DFT results

formula, space group, case, method, remark, result
ordered K2Se0.5Te0.5, "R-3m, No. 166", on the lattice of Rb4SeTe, r2SCAN+D3(BJ), -, calculated smallest direct gap 2.189 eV
In2SbGaAlAs5, "Cm, No. 8", +3% uniaxial strain along [001], DFT (PBEsol), -, lowest optical phonon at the zone centre (negative if imaginary) 39.45 cm⁻¹
InMoO4, "I4_1md, No. 109", -, r2SCAN meta-GGA, -, formation energy -1.9 eV/atom
WZr, "Fd-3m, No. 227", -, OFR2, -, calculated band gap 0.0 eV
BaSr2Zn, I4/mmm, -, PET-MAD-S 1.6 (machine-learned potential), -, volume 44 Å³/atom
RuYSi, "P4/nmm, No. 129", -, DFT (PBEsol), -, volume 19 Å³/atom
AgKH3, "I4/mmm, No. 139", -, WC, doubtful: it includes the strain energy of another functional's geometry, formation energy 0.0 eV/atom
Ga4SbPBi2, "I-4, No. 82", -, r2SCAN meta-GGA, -, volume 28 Å³/atom
AlNaO2, "P4_12_12, No. 92", -, PET-MAD-S 1.6 (machine-learned potential), -, volume 12 Å³/atom
CuPtRhNb, "I-4m2, No. 119", -, HSE06 hybrid DFT, -, density of states within about 0.2 eV of the Fermi level 0.341 states/eV per atom; mean Fermi velocity 6.941 10⁵ m/s
CdMgS2, Pmn21, -, vdW-DF3-opt1, -, formation energy -1.1 eV/atom
Al2Ga2InSb5, "I-4m2, No. 119", -, vdW-DF-C09, doubtful: the gap is so narrow that the bands may be inverted, electron effective mass 0.02 m_e